First-principles data

crystal	symmetry	case	functional	remark	result	observed
Ti₃CN₂	P3̄m1	-	r²SCAN+D3(BJ)	-	density of electronic states g(E) within roughly 0.4 eV on either side of the Fermi level 0.356 states/eV per atom	-
LiCoO₂	P4/mmm	(110) slab, 8.3 Å thin film	DFT-PBE	-	magnetization M 0.59 μB/atom	-
CuAu-ordered Ga₂PAs	P4̄m2	neutral P monovacancy, 32 atoms per supercell, pure elements as reference	DFT-r2SCAN	-	defect formation energy 4.03 eV	-
In₂SbGa₆Al₃P₁₂	C2	-	DFT-PBEsol	doubtful: the cell and its end members may not have kept one structure	enthalpy of mixing ΔH_mix from the Amm2 end members InGa₂AlP₄ and SbGa₂AlP₄ 17.27 meV atom⁻¹	-
PbSiGe2	Pmn21	-	MACE-MPA-0 (machine-learned potential)	-	V/N 26.2 Å³ per atom	-
ReFe₃	P6₃/mmc	-	DFT-r2SCAN	-	E_f 0.39 eV/atom	-
Mo	-	(111) slab, 7.3 Å thin film	DFT-PBE	-	surface energy per unit area 3.10 J/m2	Mo (Im-3m): mean surface energy 2.6 J/m²
KO₄Br	I4₁/a	(001) slab, 9.8 Å thin film	DFT-PBEsol	-	calculated minimum direct band gap 3.184 eV	-
MgZnSSe	P3m1	(112̄0) slab, 16.1 Å thin film	HSE06@PBE	-	IP 6.66 eV	-
SnBiSbTe4	R3m	sheet, 1 layer	rev-vdW-DF2	-	IP 5.17 eV	-
NbWS₃Se	P1	neutral Nb-on-W antisite (next to 3 S and 3 Se), 24 atoms per supercell, pure elements as reference	vdW-DF-cx	doubtful: it includes the strain energy of another functional's geometry	defect formation energy -0.92 eV	-
hexagonal Li₃P	P6₃/mmc	substitutional Se impurity at the P site, substituted fraction x = 1/6	DFT-r2SCAN	doubtful: the moment doesn't fit the electron count, so bands are partly filled on this k-mesh	net spin magnetization integrated over the cell 0.850 μ_B; maximum local spin moment 0.011 μ_B	-
hcp Y	P6₃/mmc	(112̄0) slab, 10.8 Å thin film	MEAM (force field)	-	surface energy per unit area 1.59 J/m2	-
NiO	Fm-3m	-	DFT-PBEsol	not the ground state	a 4.097 angstrom	a = 4.168 Å (298 K)
Cs₂Au₂I₅Cl	I4mm	-	MACE-MPA-0 (machine-learned potential)	-	frequency of the highest optical mode at Γ in the computed cell 285.6 1/cm; enthalpy of mixing ΔH_mix from the I4/mmm end members CsAuCl₃ and CsAuI₃ 5.094 meV atom⁻¹	-
Ba₂PbZn₃O₆	C2	-	DFT-PBE	-	directional harmonic mean hole mass ⟨1/mh*⟩⁻¹ 2.037 m_0; enthalpy of mixing ΔH_mix from the P3121 end members BaZnO₂ and PbZnO₂ -1.674 meV atom⁻¹	-